Calculated properties

Compound & System & Theory & Remark & Minimum bond distance r$_{min}$(O–Hf) [Å] & Length of the longest oxygen–hafnium bond [Å] & Interatomic distance of the O-Ta bond (substrate to adsorbate) [Å] \\
\hline
hydroxylated monoclinic HfO2(-111), with 2.3 terminal OH and 2.3 bridging OH per nm² & surface O atom (bonded to 3 Hf, and to Ta of the adsorbate; 1.1 Å below the adsorbate-free surface's top heavy atom) beside the adsorbed product of the step O-Ta(NMe2)4* + H2O → O-Ta(NMe2)3(OH)* + HNMe2 (earlier: Ta(NMe2)5 binds at O-H and loses NMe2 as HNMe2), coverage 0.76 per nm² & r²SCAN+rVV10 & the product may have lower forms & 2.24 & 2.31 & 2.16 \\